{"compound": "Ba2SrAu3O6", "space_group": "C2/m", "method": "MACE-MPA-0 (machine-learned potential)", "transverse wave speed c_T in a polycrystalline solid [km/s]": 1.517, "θ_D^el [K]": 179.5}
{"compound": "MnFe3", "space_group": "P6_3/mmc, #194", "system": "(0001) face, 9.7 Å thick", "method": "SevenNet-0 (machine-learned potential)", "surface energy per unit area [J/m^2]": 1.45}